First-principles data

| compound | symmetry | system | functional | result |
|---|---|---|---|---|
| Cs2PtPo2 | Immm | - | PET-MAD, harmonic (on a structure that the potential relaxed and DFT didn't) | MLIP-predicted lowest ω_opt(Γ) (< 0 if imaginary) 36 cm-1; MLIP highest zone-center phonon frequency without the non-analytical correction 138 cm-1; MLIP-predicted frequency of the softest cell-doubling mode (negative for an unstable mode) 19 cm-1; largest imaginary phonon frequency from a machine-learning potential (given as negative, 0 if none) 0 cm-1; highest phonon frequency from a machine-learned interatomic potential 138 cm-1; ⟨ωph⟩ (ML potential) 70 cm-1 |
| Ti3W2O11Cl2 | P2_1 | - | a learned potential, harmonic, on a structure that the potential relaxed and DFT didn't | MLIP-predicted lowest ω_opt(Γ) (< 0 if imaginary) 18 cm-1; MLIP highest zone-center phonon frequency without the non-analytical correction 1039 cm-1; MLIP-predicted frequency of the softest cell-doubling mode (negative for an unstable mode) -94 cm-1; largest imaginary phonon frequency from a machine-learning potential (given as negative, 0 if none) -94 cm-1; highest phonon frequency from a machine-learned interatomic potential 1092 cm-1 |
| KBiF6 | P312 | - | a learned potential, harmonic, on a structure that the potential relaxed and DFT didn't | MLIP-predicted lowest ω_opt(Γ) (< 0 if imaginary) 37 cm-1; MLIP highest zone-center phonon frequency without the non-analytical correction 602 cm-1; MLIP-predicted frequency of the softest cell-doubling mode (negative for an unstable mode) -4 cm-1; highest phonon frequency from a machine-learned interatomic potential 631 cm-1 |
| (H3O)Cl3 | Cm | - | PET-MAD, harmonic (on a structure that the potential relaxed and DFT didn't) | MLIP-predicted lowest ω_opt(Γ) (< 0 if imaginary) 76 cm-1; MLIP highest zone-center phonon frequency without the non-analytical correction 3186 cm-1; MLIP-predicted frequency of the softest cell-doubling mode (negative for an unstable mode) 28 cm-1; largest imaginary phonon frequency from a machine-learning potential (given as negative, 0 if none) 0 cm-1; highest phonon frequency from a machine-learned interatomic potential 3209 cm-1; ⟨ωph⟩ (ML potential) 784 cm-1 |
| K4Li2Hg2S5 (potassium lithium mercury sulfide) | Imm2 | - | a learned potential, harmonic, on a structure that the potential relaxed and DFT didn't | MLIP-predicted lowest ω_opt(Γ) (< 0 if imaginary) -15 cm-1; MLIP highest zone-center phonon frequency without the non-analytical correction 429 cm-1; MLIP-predicted frequency of the softest cell-doubling mode (negative for an unstable mode) -21 cm-1; largest imaginary phonon frequency from a machine-learning potential (given as negative, 0 if none) -21 cm-1; highest phonon frequency from a machine-learned interatomic potential 439 cm-1 |
| Cs2RbCaF5 (cesium rubidium calcium fluoride) | Pmm2 | - | PET-MAD, harmonic, on a structure that the potential relaxed and DFT didn't | MLIP-predicted lowest ω_opt(Γ) (< 0 if imaginary) 45 cm-1; MLIP highest zone-center phonon frequency without the non-analytical correction 419 cm-1; MLIP-predicted frequency of the softest cell-doubling mode (negative for an unstable mode) -8 cm-1; highest phonon frequency from a machine-learned interatomic potential 470 cm-1 |
| Sr2MnTeO6 | Pn-3 | - | a learned potential, harmonic, on a structure that the potential relaxed and DFT didn't | MLIP-predicted lowest ω_opt(Γ) (< 0 if imaginary) -76 cm-1; MLIP highest zone-center phonon frequency without the non-analytical correction 769 cm-1; MLIP-predicted frequency of the softest cell-doubling mode (negative for an unstable mode) -44 cm-1; largest imaginary phonon frequency from a machine-learning potential (given as negative, 0 if none) -76 cm-1; highest phonon frequency from a machine-learned interatomic potential 777 cm-1 |
| BaMg2As2 | I4/mmm | element: Ba | PET-MAD, harmonic (on a structure that the potential relaxed and DFT didn't) | MLIP-predicted lowest ω_opt(Γ) (< 0 if imaginary) 50 cm-1; MLIP highest zone-center phonon frequency without the non-analytical correction 311 cm-1; MLIP-predicted frequency of the softest cell-doubling mode (negative for an unstable mode) 31 cm-1; largest imaginary phonon frequency from a machine-learning potential (given as negative, 0 if none) 0 cm-1; highest phonon frequency from a machine-learned interatomic potential 361 cm-1; ⟨ωph⟩ (ML potential) 167 cm-1 |
| LaSeBrO4 | C2/m | - | a learned potential, harmonic, on a structure that the potential relaxed and DFT didn't | MLIP-predicted lowest ω_opt(Γ) (< 0 if imaginary) 51 cm-1; MLIP highest zone-center phonon frequency without the non-analytical correction 942 cm-1; MLIP-predicted frequency of the softest cell-doubling mode (negative for an unstable mode) 10 cm-1; largest imaginary phonon frequency from a machine-learning potential (given as negative, 0 if none) 0 cm-1; highest phonon frequency from a machine-learned interatomic potential 973 cm-1; ⟨ωph⟩ (ML potential) 337 cm-1 |
| Rb8Mn4F19 (rubidium manganese fluoride) | Pm-3m | - | a learned potential, harmonic, on a structure that the potential relaxed and DFT didn't | MLIP-predicted lowest ω_opt(Γ) (< 0 if imaginary) -60 cm-1; MLIP highest zone-center phonon frequency without the non-analytical correction 585 cm-1; MLIP-predicted frequency of the softest cell-doubling mode (negative for an unstable mode) -63 cm-1; largest imaginary phonon frequency from a machine-learning potential (given as negative, 0 if none) -63 cm-1; highest phonon frequency from a machine-learned interatomic potential 616 cm-1 |
| SrIr3Si2 (strontium iridium silicide) | P6/mmm | element: Sr | PET-MAD, harmonic (on a structure that the potential relaxed and DFT didn't) | MLIP-predicted lowest ω_opt(Γ) (< 0 if imaginary) 89 cm-1; MLIP highest zone-center phonon frequency without the non-analytical correction 425 cm-1; MLIP-predicted frequency of the softest cell-doubling mode (negative for an unstable mode) -103 cm-1; largest imaginary phonon frequency from a machine-learning potential (given as negative, 0 if none) -103 cm-1; highest phonon frequency from a machine-learned interatomic potential 453 cm-1 |
| Rb2Ba(O2)2 | Ibam | - | PET-MAD, harmonic (on a structure that the potential relaxed and DFT didn't) | MLIP-predicted lowest ω_opt(Γ) (< 0 if imaginary) 10 cm-1; MLIP highest zone-center phonon frequency without the non-analytical correction 843 cm-1; MLIP-predicted frequency of the softest cell-doubling mode (negative for an unstable mode) -12 cm-1; largest imaginary phonon frequency from a machine-learning potential (given as negative, 0 if none) -12 cm-1; highest phonon frequency from a machine-learned interatomic potential 846 cm-1 |
| Ba3Fe4MoO12 (barium iron molybdenum oxide) | C2 | - | PET-OMat, harmonic, on a structure that the potential relaxed and DFT didn't | MLIP-predicted lowest ω_opt(Γ) (< 0 if imaginary) 44 cm-1; MLIP highest zone-center phonon frequency without the non-analytical correction 823 cm-1; MLIP-predicted frequency of the softest cell-doubling mode (negative for an unstable mode) 23 cm-1; largest imaginary phonon frequency from a machine-learning potential (given as negative, 0 if none) 0 cm-1; highest phonon frequency from a machine-learned interatomic potential 825 cm-1; ⟨ωph⟩ (ML potential) 302 cm-1 |
| Sm3Hg5 intermetallic | Cmcm | - | PET-OMat, harmonic, on a structure that the potential relaxed and DFT didn't | MLIP-predicted lowest ω_opt(Γ) (< 0 if imaginary) 25 cm-1; MLIP highest zone-center phonon frequency without the non-analytical correction 120 cm-1; MLIP-predicted frequency of the softest cell-doubling mode (negative for an unstable mode) 18 cm-1; largest imaginary phonon frequency from a machine-learning potential (given as negative, 0 if none) 0 cm-1; highest phonon frequency from a machine-learned interatomic potential 120 cm-1; ⟨ωph⟩ (ML potential) 68 cm-1 |
| Zr6RuRhCu intermetallic | I4cm | - | PET-MAD, harmonic (on a structure that the potential relaxed and DFT didn't) | MLIP-predicted lowest ω_opt(Γ) (< 0 if imaginary) 60 cm-1; MLIP highest zone-center phonon frequency without the non-analytical correction 218 cm-1; MLIP-predicted frequency of the softest cell-doubling mode (negative for an unstable mode) 28 cm-1; largest imaginary phonon frequency from a machine-learning potential (given as negative, 0 if none) 0 cm-1; highest phonon frequency from a machine-learned interatomic potential 218 cm-1; ⟨ωph⟩ (ML potential) 123 cm-1 |
| cubic perovskite CsCdBr3 | Pm-3m | - | PET-MAD, harmonic (on a structure that the potential relaxed and DFT didn't) | MLIP-predicted lowest ω_opt(Γ) (< 0 if imaginary) 38 cm-1; MLIP highest zone-center phonon frequency without the non-analytical correction 148 cm-1; MLIP-predicted frequency of the softest cell-doubling mode (negative for an unstable mode) -36 cm-1; largest imaginary phonon frequency from a machine-learning potential (given as negative, 0 if none) -36 cm-1; highest phonon frequency from a machine-learned interatomic potential 183 cm-1; octahedral tilt mode frequency (machine-learned potential, negative if imaginary) -36 cm-1 |
| O2H4SeBr2 | P1 | - | PET-MAD, harmonic (on a structure that the potential relaxed and DFT didn't) | MLIP-predicted lowest ω_opt(Γ) (< 0 if imaginary) 55 cm-1; MLIP highest zone-center phonon frequency without the non-analytical correction 3687 cm-1; MLIP-predicted frequency of the softest cell-doubling mode (negative for an unstable mode) -14 cm-1; highest phonon frequency from a machine-learned interatomic potential 3698 cm-1 |
| Y2SnSe5 (yttrium tin selenide) | Pbam | - | PET-MAD, harmonic (on a structure that the potential relaxed and DFT didn't) | MLIP-predicted lowest ω_opt(Γ) (< 0 if imaginary) 60 cm-1; MLIP highest zone-center phonon frequency without the non-analytical correction 231 cm-1; MLIP-predicted frequency of the softest cell-doubling mode (negative for an unstable mode) 32 cm-1; largest imaginary phonon frequency from a machine-learning potential (given as negative, 0 if none) 0 cm-1; highest phonon frequency from a machine-learned interatomic potential 231 cm-1; ⟨ωph⟩ (ML potential) 133 cm-1 |
| NaNbO2 (sodium niobium oxide) | P-6m2 | - | PET-MAD, harmonic (on a structure that the potential relaxed and DFT didn't) | MLIP-predicted lowest ω_opt(Γ) (< 0 if imaginary) 180 cm-1; MLIP highest zone-center phonon frequency without the non-analytical correction 607 cm-1; MLIP-predicted frequency of the softest cell-doubling mode (negative for an unstable mode) 69 cm-1; largest imaginary phonon frequency from a machine-learning potential (given as negative, 0 if none) 0 cm-1; highest phonon frequency from a machine-learned interatomic potential 649 cm-1; ⟨ωph⟩ (ML potential) 344 cm-1 |
| BiIr2SbS2 | P2_1 | - | PET-MAD, harmonic (on a structure that the potential relaxed and DFT didn't) | MLIP-predicted lowest ω_opt(Γ) (< 0 if imaginary) 90 cm-1; MLIP highest zone-center phonon frequency without the non-analytical correction 338 cm-1; MLIP-predicted frequency of the softest cell-doubling mode (negative for an unstable mode) 60 cm-1; largest imaginary phonon frequency from a machine-learning potential (given as negative, 0 if none) 0 cm-1; highest phonon frequency from a machine-learned interatomic potential 338 cm-1; ⟨ωph⟩ (ML potential) 194 cm-1 |
| MgMnSbF7 | P1 | - | PET-OMat, harmonic (on a structure that the potential relaxed and DFT didn't) | MLIP-predicted lowest ω_opt(Γ) (< 0 if imaginary) 66 cm-1; MLIP highest zone-center phonon frequency without the non-analytical correction 543 cm-1; MLIP-predicted frequency of the softest cell-doubling mode (negative for an unstable mode) 24 cm-1; largest imaginary phonon frequency from a machine-learning potential (given as negative, 0 if none) 0 cm-1; highest phonon frequency from a machine-learned interatomic potential 571 cm-1; ⟨ωph⟩ (ML potential) 251 cm-1 |
| Cs4CuCl5 (cesium copper chloride) | Amm2 | - | PET-MAD, harmonic (on a structure that the potential relaxed and DFT didn't) | MLIP-predicted lowest ω_opt(Γ) (< 0 if imaginary) 6 cm-1; MLIP highest zone-center phonon frequency without the non-analytical correction 399 cm-1; MLIP-predicted frequency of the softest cell-doubling mode (negative for an unstable mode) -5 cm-1; highest phonon frequency from a machine-learned interatomic potential 400 cm-1 |
| Li3BN2 | C2/m | - | PET-MAD, harmonic (on a structure that the potential relaxed and DFT didn't) | MLIP-predicted lowest ω_opt(Γ) (< 0 if imaginary) 32 cm-1; MLIP highest zone-center phonon frequency without the non-analytical correction 1696 cm-1; MLIP-predicted frequency of the softest cell-doubling mode (negative for an unstable mode) -111 cm-1; largest imaginary phonon frequency from a machine-learning potential (given as negative, 0 if none) -111 cm-1; highest phonon frequency from a machine-learned interatomic potential 1798 cm-1 |
| defect chalcopyrite CdAl2Se4 | - | - | a learned potential, harmonic, on a structure that the potential relaxed and DFT didn't | MLIP-predicted lowest ω_opt(Γ) (< 0 if imaginary) 69 cm-1; MLIP highest zone-center phonon frequency without the non-analytical correction 387 cm-1; MLIP-predicted frequency of the softest cell-doubling mode (negative for an unstable mode) 43 cm-1; largest imaginary phonon frequency from a machine-learning potential (given as negative, 0 if none) 0 cm-1; highest phonon frequency from a machine-learned interatomic potential 413 cm-1; ⟨ωph⟩ (ML potential) 194 cm-1 |